{"compound": "orthorhombic ordered In0.25Sc0.25Al0.5N", "space_group": "Pmm2, no. 25", "method": "PET-MAD-S 1.6 (machine-learned potential)", "average volume per atom [Å^3/atom]": 11.8}
{"compound": "hexagonal SnGe2", "space_group": "P-6m2, no. 187", "system": "under biaxial strain of +2% in the (0001) plane, other dimensions fixed", "method": "GGA-PBEsol", "computed band gap [eV]": 0.00}
{"compound": "hexagonal Eu2AgCuAs2", "space_group": "P-6m2, no. 187", "method": "GGA-PBEsol", "average volume per atom [Å^3/atom]": 21.2}
{"compound": "orthorhombic Mn3Co3Ga2N2", "space_group": "Pmmm, no. 47", "system": "(100) biaxial strain, ε = -2%", "method": "GGA-PBEsol", "average volume per atom [Å^3/atom]": 9.9}
{"compound": "trigonal ordered In0.5Ga0.5AlSe3", "space_group": "P-3m1, no. 164", "method": "SCAN", "density of states within about 0.2 eV of the Fermi energy [states/eV per atom]": 0.370}
{"compound": "GaS", "system": "sheet, +3% biaxial strain in its plane", "method": "GGA-PBEsol", "remark": "doubtful", "directionally averaged hole effective mass (harmonic mean) [m_0]": 2.091}
{"compound": "Si3Ge2Sn", "space_group": "P3m1", "system": "-2% uniaxial strain along [1-100]", "method": "GFN1-xTB (tight binding)", "strain energy Es [meV per atom]": 2.851, "uniaxial normal stress (compression negative) [GPa]": -1.753}
{"compound": "ZnAl2Se4", "space_group": "I-4", "system": "-1% uniaxial strain along [001]", "method": "r²SCAN", "computed Eg^dir [eV]": 2.861, "measured": "unstrained ZnAl2Se4 (I-4): band gap = 3.5 eV (single crystal, 298 K)"}